Calculated properties

Within r2SCAN+rVV10, Rh(100) slab, initially bare, with O surface coverage of 7.0 atoms per square nanometre (1.15 nm² surface cell) (remark: from a provisional projection; its electronic state is in doubt) is found to have a mean O-Rh ICOHP (added O bonded to 3 Rh) of -3.14 eV and a mean O-Rh bond order ICOBI (added O bonded to 3 Rh) of 0.44.
Within DFT-HSE06, V_O in amorphous In-Ga-Zn-O (In:Ga:Zn = 2:1:3 at. ratio) (mean over 5 sites with 1 In + 1 Ga + 2 Zn around the O site, Fermi level at the conduction band minimum, against ½O2) (remark: a learned potential made the glass; not checked against measurements) is found to have a formation energy (charge +2) of 2.44 eV.
CF4/Si(110):H, with each top-layer Si bonded to a single H (molecular adsorption, coverage 0.80 nm⁻²) was studied in r2SCAN+rVV10, where its deformation energy of the surface equals 0.00 eV, its deformation energy of the adsorbate equals 0.00 eV, its interaction energy of the deformed adsorbate and surface equals -0.15 eV, its nonlocal dispersion term of the adsorption energy equals -0.11 eV, its zero-point energy change on adsorption equals 0.01 eV and its highest harmonic wavenumber of the adsorbate equals 1240 cm-1.
gaseous AlBrI2 (name: bromodiiodoaluminium) was studied in B2GP-PLYP-D3(BJ)//ωB97X-D3(BJ) (remark: not checked against measurements), where its vertical electron affinity equals 0.32 eV, its adiabatic electron affinity equals 1.64 eV and its anion vertical detachment energy equals 2.62 eV.
Within r2SCAN+rVV10, one Li atom on an unsupported 1H-MoS2 monolayer in which a single Mo is replaced with Re (at its adsorption site) is found to have a Bader charge of Li of 0.91 e, a Hirshfeld moment of Li of 0.00 μB, a net spin moment of 0 μB, a shortest Li-S distance of 2.38 Å and a shortest Li-Mo distance of 3.02 Å.
An O atom (bonded to 3 Ga; 2.22 Å from the defect) at an O vacancy (charge 0; the missing O was bonded to 3 Ga; nearest metals Ga at 1.4 Å, Ga at 1.6 Å, Ga at 2.3 Å, Zn at 3.2 Å and Ga at 3.3 Å) in amorphous ternary oxide containing gallium and zinc in a mole ratio of 2 to 1 was studied in DFT-r2SCAN (remark: not checked against measurements; a learned potential made the glass; with the core hole its sign may differ), where its initial-state O 1s binding-energy shift (relative to its element's mean in the defect-free film) equals 0.25 eV and its initial-state O 1s binding-energy shift (relative to the same atom without the defect) equals 0.37 eV.
Within HISS, missing oxygen atom in amorphous In-Ga oxide with an In-to-Ga atomic ratio of 1:2 (average over samples) (remark: a learned potential made the glass; not checked against measurements) is found to have a long-range migration barrier from the deepest site (charge +2) of 1.78 eV.
Within transition-state theory on rev-vdW-DF2//r2SCAN+rVV10 (no better than guessing on published processes), the initial uptake of methoxo(methyl)bis(methylcyclopentadienyl)hafnium with no inhibitor on bare Cu(111) versus bare amorphous Al2O3 (precursor partial pressure 10 Pa) (remark: this method missed its lab check on sticking probabilities; first steps on ideal surfaces, not a film's selectivity; one patch of a glass that a learned potential made; the limits are for a further step that takes 1 s or no time; this approach missed its lab check on selectivity; uptake on Cu(111) may be too high; uptake on bare Al2O3 may be too high) is found to have a lower limit of log10 of the uptake rate on Cu(111) over that on bare Al2O3 (150 °C) of -11.7, a lower limit of log10 of the uptake rate on Cu(111) over that on bare Al2O3 (250 °C) of -10.9, a lower limit of log10 of the uptake rate on Cu(111) over that on bare Al2O3 (350 °C) of -10.3, a upper limit of log10 of the uptake rate on Cu(111) over that on bare Al2O3 (150 °C) of -3.4, a upper limit of log10 of the uptake rate on Cu(111) over that on bare Al2O3 (250 °C) of -4.2 and a upper limit of log10 of the uptake rate on Cu(111) over that on bare Al2O3 (350 °C) of -3.5.
Within optB88-vdW//rev-vdW-DF2, SiH2I2 on Si-terminated NiSi2(111) (remark: the same calculation in rev-vdW-DF2 missed its lab check on binding energies) is found to have a harmonic free energy of adsorption at 10 Pa (200 °C) of 0.64 eV, a harmonic free energy of adsorption at 10 Pa (300 °C) of 0.90 eV and a harmonic free energy of adsorption at 10 Pa (400 °C) of 1.15 eV.
Within r2SCAN+rVV10//rev-vdW-DF2, AlF adlayer on Al-terminated Al3Ta(110) (surface cell area 1.4 nm²) (remark: not checked against measurements; lies above a mixture of thinner and denser layers in rev-vdW-DF2) is found to have a mean adsorption energy per adsorbate (negative if bound) (2.2 per nm²) of -2.13 eV and a mean adsorption energy per adsorbate (negative if bound) (4.3 per nm²) of -2.18 eV.
An arsenic interstitial in zirconium oxide (ZrO2) (Pca21, No. 29) was studied in DD-RSH-CAM (remark: this charge state isn't settled), where its distance from the As atom to its nearest neighbour, O (charge +5) equals 1.79 Å, its distance from the As atom to its nearest neighbour, O (charge +3) equals 1.71 Å and its distance from the As atom to its nearest neighbour, O (charge +1) equals 1.80 Å.
CoF2 adsorbed on Si-terminated CoSi2(111) was studied in detailed balance with unit sticking on optB88-vdW//rev-vdW-DF2 (remark: the same calculation in rev-vdW-DF2 missed its lab check on binding energies; some starts fell apart, so it may be short-lived), where its log10 of the desorption rate constant in s⁻¹ (200 °C) equals -14.3, its log10 of the desorption rate constant in s⁻¹ (300 °C) equals -8.9 and its log10 of the desorption rate constant in s⁻¹ (400 °C) equals -5.1.
one Ni atom on an unsupported 1H-MoS2 monolayer in which a single Mo is replaced with Nb was studied in r2SCAN+rVV10 (remark: this method missed its lab check; the path crosses beside the opening), where its energy relative to the free atom (at the transition state for passing through) equals -0.46 eV, its energy relative to bulk Ni (at the transition state for passing through) equals 4.39 eV and its energy relative to an adatom on the pristine sheet (at the transition state for passing through) equals 2.81 eV.
Within RPBE on rescaled r2SCAN geometries, an unsupported (10-10) film with a thickness of 1.17 nm, made of Ru (P63/mmc, No. 194) (10 atomic planes, Ru termination top and bottom with bulk-truncated d_12 = 0.78 Å, ordered O adsorption on the top side, coverage 8.7 atoms/nm², 300 K, I ∥ [1-210]) (remark: not checked against measurements; functionals differ widely on its moments) is found to have a ballistic conductance per width (Fermi level shifted by -0.2 eV) of 17.7 G₀/nm, a ballistic conductance per width (Fermi level shifted by -0.1 eV) of 17.9 G₀/nm, a ballistic conductance per width (Fermi level shifted by +0.1 eV) of 19.0 G₀/nm and a ballistic conductance per width (Fermi level shifted by +0.2 eV) of 19.9 G₀/nm.
the scission of the Si-N bond of Si(NHSiH3)(NH2)2-NHSiH3 (a Si3N4 model cluster) by HF2⁻ in aqueous solution (3 extra explicit H2O, [etchant] = 1 M, associative pathway) was studied in r2SCAN-D4/SMD//B3LYP-D4 (remark: this method missed its lab check), where its Gibbs energy of the fourth intermediate relative to the separated reactants (adduct, 25 °C) equals 4.2 kJ/mol, its Gibbs energy of the fifth intermediate relative to the separated reactants (adduct, 25 °C) equals 3.7 kJ/mol, its Gibbs energy of the fourth transition state relative to the separated reactants (Si-N breaks, 25 °C) equals 8.0 kJ/mol and its Gibbs energy of the product complex relative to the separated reactants (25 °C) equals -41.8 kJ/mol.
MoO2Cl2 adsorbed on a full inhibitor layer of (dimethylamino)trimethylsilane (bound by SiMe3(NMe2) → SiC3H9* + C2H6N*; 0.8 per nm²) on clean amorphous HfO2 (1.19 nm² supercell) was studied in rev-vdW-DF2//r2SCAN+rVV10 (remark: not checked against measurements; includes a rearrangement of the surface; one patch of a glass that a learned potential made), where its molecular adsorption energy (negative if bound) equals -1.27 eV.
Within scalar-relativistic r2SCAN, an isolated pair of neutral Sc and Mo atoms (lowest electronic state found, spin-unrestricted) is found to have an expectation value of S² (0.6 Å apart) of 0.75, an expectation value of S² (0.7 Å apart) of 0.75, an expectation value of S² (0.8 Å apart) of 0.75, an expectation value of S² (0.9 Å apart) of 0.76, an expectation value of S² (1 Å apart) of 0.75 and an expectation value of S² (1.1 Å apart) of 0.75.
The reaction Hf-O + H2 → Hf-H + H-O of one molecule with one Hf-O bond in vitreous HfSiO4 (lowest among the bonds of this kind examined) was studied in PBE0-D3(BJ) on r2SCAN+rVV10 geometries (remark: barely checked against measurements; a learned potential made the glass; probably about 0.2 eV too low, to judge by coupled cluster on molecules; the search is unsure in glasses with a metal; the attacked bond doesn't fully break), where its transition-state energy (relative to the free gas and the empty glass) equals 0.91 eV.
CH3NCH2 adsorbed on the W (110) facet was studied in optB88-vdW//rev-vdW-DF2 (remark: the same calculation in rev-vdW-DF2 missed its lab check), where its adsorption energy (negative if bound) equals -2.71 eV and its formation energy (against CH4(g), NH3(g) and H2(g)) equals 0.34 eV.
An In atom (with a share of the trapped electrons; neighbours O at 2.06, 2.24 and 2.25 Å; nearest metal In at 2.89 Å; 4.09 Å from the defect) at interstitial H (charge -1; as a hydroxyl; nearest metals Zn at 2.3 Å, Zn at 2.5 Å, In at 2.5 Å, In at 2.8 Å and Ga at 3.0 Å) in amorphous 3:1:1 indium-gallium-zinc oxide was studied in r2SCAN ΔSCF (remark: not checked against measurements; a learned potential made the glass; metals trap two of the electrons, and in HSE06 such forms are almost never as stable as charge +1; includes a lasting rearrangement of the glass; without the cell's charged background, about 0.2 eV higher per unit of positive charge), where its core-level In 3d binding-energy shift (relative to its element's mean in the defect-free film) equals -0.52 eV.
Within RPBE//r2SCAN+rVV10, the reaction O-Si(OEt)3* + H2O → O-Si(OH)(OEt)2* + EtOH (co-reactant's ligand exchange; following O-H* + Si(OEt)4 → O-Si(OEt)3* + EtOH; the grafted Si is bonded to one O of the surface) on non-crystalline SiO2 with 4.1 surface OH per nm² (1.45 nm² surface cell) (remark: r2SCAN+rVV10 missed its lab check on barriers; a higher saddle may lie on the way; a lower path may exist; one patch of a glass that a learned potential made) is found to have an activation barrier (from the adsorbed state) of 1.15 eV, a transition-state energy (relative to the separated reactants) of 1.11 eV and a reverse barrier (from the adsorbed products) of 1.13 eV.
Within CCSD(T)//ωB97X-D3(BJ), the gas-phase abstraction reaction of ZrCl4 with SiCl3 to give ZrCl3 and SiCl4 (remark: the same calculation in ωB97M-V missed its lab check on activation energies; its basis overbinds saddles with such heavy atoms, so the barrier is probably too low) is found to have an activation enthalpy at 298 K (from separated reactants, doublet path) of 24.5 kJ/mol.
Si vacancy in HfSi2 (Cmcm) (site of multiplicity 4 and symmetry m2m, lowest such form found) was studied in DFT-r2SCAN, where its relaxation volume (108-site supercell) equals -4.5 Å³.
Within LC-ωPBE-D3(BJ)/SMD//B3LYP-D4, the reaction Si(SiH3)2(OH)-SiH3 + HF (Si-Si cleavage, aqueous, Si cluster model) (6 extra explicit H2O, [etchant] = 1 M, associative pathway) (remark: this method missed its lab check) is found to have a Gibbs energy of the reactant complex relative to the separated reactants (25 °C) of 23.5 kJ/mol, a Gibbs energy of the first transition state relative to the separated reactants (Si-F forms, 25 °C) of 65.8 kJ/mol, a Gibbs energy of the first intermediate relative to the separated reactants (adduct, 25 °C) of 59.9 kJ/mol, a Gibbs energy of the second transition state relative to the separated reactants (Si-Si breaks, 25 °C) of 114.9 kJ/mol, a Gibbs energy of the second intermediate relative to the separated reactants (with the bond broken and a new group on the center, 25 °C) of 104.7 kJ/mol and a Gibbs energy of the product complex relative to the separated reactants (25 °C) of -64.1 kJ/mol.
Within r2SCAN-D4//ωB97X-D3(BJ), SiOI → SiO + I (gas phase) (remark: not checked against measurements) is found to have a bond dissociation energy at 0 K of 0.93 eV.
the gas-phase ion-pair formation e⁻ + Fe(C4H6)(CO) → Fe(CO)⁻ + 1,3-C4H6⁺ + e⁻ (ligand: butadiene) was studied in PBE0-D3(BJ)//ωB97X-D3(BJ) (remark: not checked against measurements), where its thermochemical threshold energy at 0 K equals 10.11 eV.
Within DFT-r2SCAN, an O atom (bonded to 3 Ga; 3.57 Å from the defect) at interstitial H (charge -1; as H on metal; nearest metals Ga at 1.5 Å, Ga at 2.3 Å, Ga at 3.0 Å, Ga at 3.4 Å and Ga at 3.5 Å) in amorphous-phase Ga2O3 (remark: such values missed their lab check; a learned potential made the glass; usually not the lowest form at this charge; includes a lasting rearrangement of the glass) is found to have a quadrupole coupling C_Q of ¹⁷O of 5.40 MHz and a field-gradient asymmetry η of 0.75.
An In atom (bonded to 6 O; 3.51 Å from the defect) at an O vacancy holding two H (charge 0; as two H on metals; the missing O was bonded to 4 In; nearest metals In at 1.9 Å, In at 2.2 Å, In at 2.4 Å, In at 2.4 Å and Ga at 3.4 Å) in amorphous 3:1:2 indium-gallium-zinc oxide was studied in DFT-r2SCAN (remark: such values missed their lab check, which had only other elements; a learned potential made the glass), where its quadrupole coupling C_Q of ¹¹⁵In equals -249 MHz and its field-gradient asymmetry η equals 0.46.
Within r2SCAN+rVV10, tetrakis(dimethylamido)hafnium adsorbed on a full inhibitor layer of acetic acid (bound by AcOH + OH* → C2H3O2* + H2O; 4.1 per nm²), less one molecule per cell, on amorphous TiO2 with 4.1 OH per nm² (1.46 nm² cell) (remark: not checked against measurements; one patch of a glass that a learned potential made) is found to have a molecular adsorption energy (negative if bound) of -1.03 eV.
Within PBE0-D3(BJ), gaseous IrCl(PF3)2 is found to have a Ir-Cl distance (centre to ligand) of 2.208 Å, a Ir-P distance (centre to ligand) of 2.099 Å, an intrinsic atomic orbital charge on the central Ir of -0.05 e and a Bader charge on the central Ir of 0.03 e.
Mo divacancy in Mo (Im-3m) was studied in DFT-r2SCAN (remark: this method missed its lab check on diffusion in compounds, but not in pure metals), where its formation energy equals 6.07 eV.
Within DFT-HSE06, polar Pca2₁ HfO2 containing Eu on 12.5% of cation sites together with compensating O-site vacancies on 3.12% of O sites (fully relaxed, one Hf28Eu4O62 special quasirandom structure (SQS), single-domain, x_1 along the long axis and x_3 along P, with P referenced to fluorite) (remark: not checked against measurements) is found to have a piezoelectric constant e33 of -0.78 C/m², a piezoelectric constant e31 of -0.76 C/m², a piezoelectric constant e32 of -1.05 C/m², a piezoelectric constant e15 of 0.03 C/m² and a piezoelectric constant e24 of 0.56 C/m².